an antipolar o-Hf0.5Zr0.5O2 (010) film (Pbca, freestanding, 2 cation layers thick) (orientation given in the axes of a 10.0 × 5.2 × 5.1 Å cell, Hf planes alternating with Zr planes, both faces clean) was studied in r2SCAN+rVV10 (remark: this method missed its lab check; the film left that phase as it relaxed, and what it became depends on the search), where its change from the bulk in the spacing between cation layers 1 and 2 (counted from the face with the higher vacuum level) equals -11.5 %.
Within r2SCAN+rVV10, a free-standing (110) slab of polar orthorhombic (Pca21) ZrO2 with 8 cation layers (c as the polar axis, 2 O removed from each side per 37 Å² cell, 2 F added for every O removed) (remark: not checked against measurements) is found to have a change from the bulk in the spacing between cation layers 1 and 2 (counted from the surface, mean of both faces) of 4.0 %, a change from the bulk in the spacing between cation layers 2 and 3 (counted from the surface, mean of both faces) of -1.6 %, a change from the bulk in the spacing between cation layers 3 and 4 (counted from the surface, mean of both faces) of 2.6 % and a change from the bulk in the spacing between cation layers 4 and 5 (counted from the surface, mean of both faces) of -1.1 %.
Within r2SCAN+rVV10, a free-standing (101) film of 3 cation layers cut from tetragonal (P42/nmc) HfO2 (indexed on a 3.6 × 3.6 × 5.2 Å cell, with 4 × (O replaced by 2 F) on each face per 45 Å² cell) (remark: not checked against measurements; it may have no barrier to the lower form; only metastable) is found to have a change from the bulk in the spacing between cation layers 1 and 2 (counted from the surface, mean of both faces) of 0.9 %.